Simulation summary

crystal; symmetry; theory; theoretical band gap [eV]; observed
BaMoO4; C2/m; HSE; 5.39; BaMoO4 (scheelite, I41/a): optical gap 4.5 eV (powder, ball-milled 5 h at 500 rpm, crystallite size 24 nm, UV-Vis absorption)
PbFe(SeO4)2; C2/m; HSE; 2.87; -
CoAl6Si2; P-62m; r²SCAN; 0.00; -
La2MgCoO6; R-3; HSE; 2.85; -
La4Y3ScTe8; R-3m; HSE; 0.00; -
Pd4AuB; C2/c; r²SCAN; 0.00; -
TlOsCl5; P-1; HSE; 1.37; -
PbMn5Br12; C2/m; HSE; 4.05; -